First-principles data

Calculations on hexagonal Nb3S6Ti [P6_3/mcm] with r2SCAN+rVV10 yield a shear modulus of 74 GPa and a Young's modulus of elasticity of 179 GPa.
Calculations on triclinic Ni9O14 [P-1] with r2SCAN+U yield a shear modulus of 72 GPa and a Young's modulus of elasticity of 183 GPa.
With GGA-PBEsol, we obtain for tetragonal Cs2Cu4P5Rh2 [I4/mmm] a shear modulus of 36 GPa and a Young's modulus of elasticity of 89 GPa.
With r²SCAN, we obtain for monoclinic CaLi4O12W3 [P2/c] a shear modulus of 31 GPa.
With r²SCAN, we obtain for orthorhombic HfPtSi [Pnma] a shear modulus of 110 GPa and a Young's modulus of elasticity of 281 GPa.
Calculations on tetragonal BaCu9Ge4 [I4/mcm] with r²SCAN yield a shear modulus of 60 GPa and a Young's modulus of elasticity of 154 GPa.
With r2SCAN+rVV10, we obtain for tetragonal ordered In0.5Al0.5Bi [I-42d] a shear modulus of 21 GPa and a Young's modulus of elasticity of 54 GPa.
With r2SCAN+U, we obtain for TlAl7Cr7SnSb8O48 [C2] a shear modulus of 106 GPa and a Young's modulus of elasticity of 276 GPa.
With r²SCAN, we obtain for triclinic AlF19H20Mg3O21Zn16 [P1] a shear modulus of 47 GPa and a Young's modulus of elasticity of 123 GPa.
Calculations on orthorhombic Cu3La4N6O6Sr8 [Immm] with r²SCAN yield a shear modulus of 55 GPa and a Young's modulus of elasticity of 139 GPa.
With r²SCAN, we obtain for β-GaS a shear modulus of 16 GPa and a Young's modulus of elasticity of 39 GPa.
Calculations on Bi7Te5 [P-3m1] with r2SCAN+D4 yield a shear modulus of 12 GPa and a Young's modulus of elasticity of 33 GPa.
Calculations on Zr2(CN2)N2 [P63/mmc] with r²SCAN yield a shear modulus of 33 GPa and a Young's modulus of elasticity of 92 GPa.
With r²SCAN, we obtain for tetragonal LuPt5Si [P4/mmm] a shear modulus of 84 GPa and a Young's modulus of elasticity of 222 GPa.
With r²SCAN, we obtain for monoclinic ordered FeAs0.25P0.75 [Pm] a shear modulus of 127 GPa and a Young's modulus of elasticity of 294 GPa.
As measured, AlB2 (P6/mmm) has a Young's modulus of 500 GPa (single crystal, platelets, tensile, in platelet plane). Calculations on AlB2 [P6/mmm] with r²SCAN yield a shear modulus of 125 GPa and a Young's modulus of elasticity of 309 GPa.
With r²SCAN, we obtain for CsKAgPO4 [Pnma] a shear modulus of 13 GPa and a Young's modulus of elasticity of 34 GPa.
With r2SCAN+rVV10, we obtain for In4Se5S [I-4m2] a shear modulus of 16 GPa and a Young's modulus of elasticity of 44 GPa.
Calculations on tetragonal Be2Ni5Ta [P4/mmm] with r²SCAN yield a shear modulus of 94 GPa and a Young's modulus of elasticity of 246 GPa.
Calculations on Ta2C [Cmce] with r²SCAN yield a shear modulus of 116 GPa and a Young's modulus of elasticity of 304 GPa.
Calculations on rhombohedral BiK12Nb3O16 [R3m] with r²SCAN yield a shear modulus of 28 GPa and a Young's modulus of elasticity of 70 GPa.
Calculations on monoclinic MgSb6 [C2/m] with r2SCAN+rVV10 yield a shear modulus of 10 GPa and a Young's modulus of elasticity of 24 GPa.
Calculations on Cu11Au7Si2 [C2/m] with r²SCAN yield a shear modulus of 31 GPa and a Young's modulus of elasticity of 88 GPa.
Calculations on D03 TaW3 with r²SCAN yield a shear modulus of 125 GPa and a Young's modulus of elasticity of 329 GPa.
Calculations on TiNiPd2 [P4/mmm] with r²SCAN yield a shear modulus of 96 GPa and a Young's modulus of elasticity of 249 GPa.
Calculations on trigonal Ga2GeTe2 [P-3m1] with r2SCAN+rVV10 yield a shear modulus of 20 GPa and a Young's modulus of elasticity of 50 GPa.
Calculations on hexagonal CuKPtS3 [P6_3/mcm] with r²SCAN yield a shear modulus of 30 GPa and a Young's modulus of elasticity of 77 GPa.
In the lab, Al3Ni (Pnma) shows a Young's modulus of 143 GPa. With r²SCAN, we obtain for monoclinic Al3Ni [C2/m] a shear modulus of 71 GPa and a Young's modulus of elasticity of 177 GPa.
With r2SCAN+U, we obtain for rhombohedral Ni15O32Si8V [R-3m] a shear modulus of 109 GPa and a Young's modulus of elasticity of 282 GPa.
With GGA-PBEsol, we obtain for rhombohedral CsPaS4Sc2 [R-3m] a shear modulus of 46 GPa and a Young's modulus of elasticity of 115 GPa.
Calculations on V2W3Hg [P4/nmm] with r²SCAN yield a shear modulus of 66 GPa and a Young's modulus of elasticity of 176 GPa.
With r2SCAN+U, we obtain for CuBe4CoO6 [P63/mmc] a shear modulus of 119 GPa and a Young's modulus of elasticity of 302 GPa.